Computed values

Compound; Space group; System; Method; Remark; Effective mass of electrons [m_0]
monoclinic Sn₆Ge₂SSe₅Te₂; Pm, #6; -; rev-vdW-DF2; -; 0.22
WSeTe; P63mc; -; DFT-LDA; -; 0.46
monoclinic In₄Ga₂Se₅S; Cm, #8; -; DFT-LDA; doubtful: the gap is so narrow that the bands may be inverted; 0.06
monoclinic Al₃Ga₅As₈; Cm, #8; -; GGA-PBE; -; 0.05
rhombohedral SnBiSbTe₄; R3̄m, #166; -; LAK; -; 0.22
rhombohedral Al₃In₃WO₁₂; R3, #146; -; GGA-PBEsol; -; 0.34
orthorhombic MgZnSiO₄; Imma, #74; -; GGA-PBE; -; 0.33
CsYHgS3; Cmcm; -; vdW-DF-cx; -; 0.33
HfGeSi2N4O2; P1; -; DFT-LDA; doubtful; 0.87
Sn3Ge3N8; P-6; -; revPBE; -; 0.17
CdI2-type SnSe₂; -; two-dimensional crystal, 1 layer; r2SCAN+rVV10; -; 0.32
zinc blende MgSe; F4̄3m, #216; -; WC; -; 0.18
hexagonal BN; P6̄m2, #187; -; rev-vdW-DF2; -; 0.85
monoclinic SnGe₂SiO₈; C2, #5; -; GGA-PBEsol; -; 0.53
trigonal ZrSn₃S₈; P3̄m1, #164; -; PBE+D3(BJ); -; 0.65
rhombohedral ScAlO₃; R3c, #161; -; PBE+rVV10L; doubtful; 2.76
orthorhombic Li₄C₂P₃N; Amm2, #38; -; DFT-LDA; doubtful; 0.13
MgGeN2; R3m; -; GGA-PBEsol; doubtful: the gap is so narrow that the bands may be inverted; 0.10
trigonal ScInN₂; P3m1, #156; -; GGA-PBEsol; -; 0.20
tetragonal Hf₂GeSiO₈; I4̄, #82; -; r2SCAN+rVV10; -; 1.48
orthorhombic VSn₃O₈; Immm, #71; -; r2SCAN meta-GGA; -; 2.96
monoclinic Ag₂CO₃; -; -; GGA-PBE; -; 0.76
monoclinic Zr₂SnGeSi₂N₈; Pm, #6; -; GGA-PBEsol; -; 0.37
Sc5InN6; C2/m; -; GGA-PBE; -; 0.42
orthorhombic GeSnSiN₄; I2₁2₁2₁, #24; -; DFT-LDA; -; 0.29
orthorhombic SnSiO₄; Fmmm, #69; -; TPSS; -; 0.54
rhombohedral GeBiSbTe₄; R3m, #160; -; rev-vdW-DF2; -; 0.09
monoclinic Al₃GaPAs₂Sb; Cm, #8; -; GGA-PBE; -; 0.11
Pb2SeS; -; sheet; WC; -; 0.14
MgHgS2; P-4m2; -; DFT-LDA; -; 0.13
MnP₂SnSe₅S; -; two-dimensional crystal; DFT-LDA; doubtful; 1.18
CrOCl; Pmmn; sheet, 2 layers; r2SCAN+rVV10; -; 1.18